DFT results

## Y2Ni3Ge4 (Cmce)
r²SCAN results
field gradient Vzz (Y): -4.11 ×10²¹ V/m²
field gradient's asymmetry (Y): 0.71